Computed values

- Al₅P₄Sb in Imm2, #44: DFT-LDA mean electron mass 0.31 electron masses
- MgSn₂O₅ in Cmcm, #63: HSE06 hybrid DFT calculated band gap 3.60 eV
- Hf₄SnPbAs₆ in I-42m, #121: DFT (PBEsol) density of states within about 0.4 eV of the Fermi level 0.394 states/eV per atom, shear modulus (Hill average) 44.60 GPa, Young's modulus (Hill average) 118.0 GPa, elastic constant C11 249.6 GPa, elastic constant C12 20.49 GPa, elastic constant C13 64.86 GPa
- Rh2AgIn3 in P4/mmm: DFT (PBEsol) resistivity times mean free path, ρλ (in the basal plane) 14.52 10⁻¹⁶ Ω m², resistivity times mean free path, ρλ (along c) 11.35 10⁻¹⁶ Ω m², Poisson's ratio (Hill average) 0.387, longitudinal speed of sound in a polycrystal 4.000 km/s, transverse speed of sound in a polycrystal 1.719 km/s, elastic Debye temperature 223.9 K
- KF₃ in R-3m, #166: r2SCAN meta-GGA calculated band gap 2.74 eV
- Rb2CdZnF6 in Fm-3m: DD-RSH-CAM calculated band gap 9.35 eV
- Ba₂CaB₂Se₅S in P1, #1: SevenNet-l3i5+D3(BJ) (machine-learned potential) bulk modulus 34 GPa
- FeNi₃Al₄ in P4/mmm, #123, biaxial ε∥ = -1.2%, (100) plane: rev-vdW-DF2 density of states within about 0.2 eV of the Fermi level 0.608 states/eV per atom, energy relative to the unstrained cell 2.449 meV/atom, mean in-plane stress, positive in tension -2.582 GPa
- Sn2PbSiO8 in C2/m: DFT (PBEsol) hole mass (harmonic mean over directions) 1.583 m_e, shear modulus (Hill average) 91.54 GPa, Young's modulus (Hill average) 235.9 GPa, Poisson's ratio (Hill average) 0.288, longitudinal speed of sound in a polycrystal 6.482 km/s
- Mg₂PbSnS₄ in P2/m, #10: M08-HX calculated band gap 2.88 eV
- TaNbCu3In3 in P4mm: MS-PBEl energy of formation 0.18 eV per atom
- CaNi₂Si in P6₃/mmc, #194: r2SCAN meta-GGA resistivity from phonons at 300 K (in the basal plane) 8.395 μΩ cm, resistivity from phonons at 300 K (along c) 48.81 μΩ cm, electron-phonon coupling constant λ 0.336, electrons' mean free path at 300 K 9.187 nm